Simulation summary

When an Er atom occupying a Dy lattice site in DyNi4Cd (F-43m, No. 216) (1 out of 4) is calculated with r2SCAN (remark: not the ground state), the density of states within about 0.4 eV of the Fermi level is 1.220 states/eV per atom, the spin polarisation near the Fermi level is -54.18 %, the net spin moment of the cell is 20.52 μB and the largest spin moment on one atom is 4.803 μB.